Computed values

| formula | space group | theory | result |
|---|---|---|---|
| orthorhombic ordered Zn₀.₂₅Hg₀.₇₅S₀.₂₅Se₀.₂₅Te₀.₅ | Fmm2 | DFT (r2SCAN) | density ρ 7.218 g/cc; average nearest-neighbor distance 2.573 angstrom; lattice constant a 8.765 angstrom; cell length b 8.846 angstrom; cell parameter along the c axis 24.53 angstrom; avg. distance from Zn to its 4 NNs 2.532 angstrom |
| monoclinic Ga₄AlBN₄BiSb | Cm | DFT (r2SCAN) | density ρ 6.532 g/cc; average nearest-neighbor distance 1.939 angstrom; lattice constant a 6.264 angstrom; cell length b 10.08 angstrom; cell parameter along the c axis 6.239 angstrom; β (conventional cell) 114.8 ° |
| monoclinic NbPtAg₄ | P2/m | DFT (r2SCAN) | density ρ 11.78 g/cc; average nearest-neighbor distance 2.758 angstrom; avg. distance from Ag to its 12 NNs 2.891 angstrom |
| monoclinic CdSrCa₃O₅ | Cm | DFT (r2SCAN) | density ρ 4.620 g/cc; average nearest-neighbor distance 2.369 angstrom; lattice constant a 11.40 angstrom; cell length b 3.447 angstrom; cell parameter along the c axis 8.413 angstrom; β (conventional cell) 119.5 ° |